- TS of Sn-O bond scission in SnF3-OSn(OH)3 (SnO2 cluster model) via acid hydrolysis by H3O⁺ in aqueous solution, 3 further explicit waters, etchant at 1 mol/L, hydrolysis; at this point: Sn-O breaks and H transfer: ωB97M-V/SMD//B3LYP-D4 Wiberg bond index of the Sn–O bond to the leaving group 0.03, IAO net charge q(Sn) of the central atom 2.12 e, IAO partial charge of the leaving oxygen atom -0.91 e
- monolayer PbSnSSe in the SnS structure (Sn, S above, Pb, Se below), structural relaxation initialized in a polar state: r2SCAN+rVV10 (remark: not checked against measurements; another form is lower than the polar one) Z_eff per metal atom over its polar displacement 4.3 e
- CH3CH2I(ad) on a Ru(0001) slab preloaded with 2.5 acac ligands per nm², 1.59 nm² cell, acac: acetylacetonate: r2SCAN+rVV10//rev-vdW-DF2 (remark: the same calculation in rev-vdW-DF2 missed its lab check on clean surfaces) adsorption energy (negative values indicate binding) -1.70 eV
- homogeneous gas-phase protolytic reaction between SiBr2F2 and HF producing SiBrF3 and HBr: transition-state theory with Eckart tunneling on ωB97M-V//ωB97X-D3(BJ) (remark: this method missed its lab check on rates) log10 of the reaction efficiency k/k_coll at 100 °C in the high-pressure limit -18.4, log10 of the reaction efficiency k/k_coll at 200 °C in the high-pressure limit -15.4, log10 of the reaction efficiency k/k_coll at 300 °C in the high-pressure limit -13.4, log10 of the reaction efficiency k/k_coll at 400 °C in the high-pressure limit -11.9
- luzonite-type AlGa3As4, tantalum on the gallium site, ordered phase of the alloy: DFT-HSE06 lowest charge state that is stable 0.00 e
- V_O near the interface of an amorphous Al2O3 layer on bixbyite In2O3(001), distance to interface 1 = 3.0 Å, in a-Al2O3, Al coordination number 3: DFT-HSE06 (remark: one site in one model; one charge is only metastable; this method missed its lab check; includes rebonding) vertical level above valence band of bixbyite In2O3 (charge 0 to +1) 1.23 eV, relaxation energy after the vertical transition from charge 0 to +1 1.57 eV, ΔQ (+1/0) 3.3 amu^½ Å
- NiSi2 [Fm-3m], Y migration by the vacancy mechanism, on Ni's site, paired with a vacancy of Ni, rich limits set by the pure elements or spontaneous vacancies, ignoring other compounds: DFT-r2SCAN (remark: this method missed its lab check; diffusion in real samples may be far faster) activation energy of diffusion with equilibrium vacancies, Ni-rich 2.47 eV, activation energy of diffusion with equilibrium vacancies, Si-rich 2.13 eV
- 4H-SiC, osmium on the silicon site, 4H polytype, charge +1, spin 1/2, on the quasi-cubic site of Si, about Cs symmetry, nucleus: C with 3 Si at 1.90 to 1.91 Å and 1 Os at 1.98 Å, 1.98 Å from the atom with the most spin, mean of 3 alike: PBEsol on HSE06 geometries carbon-13 contact hyperfine coupling -7.14 MHz, dipolar part of the ¹³C hyperfine interaction, (A∥ − A_iso)/2 3.83 MHz, ∫(ρ↑ − ρ↓) dV over the atom's Voronoi cell 0.041 electrons